Computed values

* MgCd3TeSe3 (space group Cm): PET-OMAD-S (machine-learned potential) bulk modulus 46 GPa
* In4GaAs5 (space group I-4), on the lattice of In4GaP5: PBEsol bulk modulus 93 GPa
* PtNi (space group Pmmn): EAM (force field) bulk modulus 207 GPa
* rhombohedral Hf₂Mo₃Fe (space group No. 166): SevenNet-l3i5 (machine-learned potential) bulk modulus 179 GPa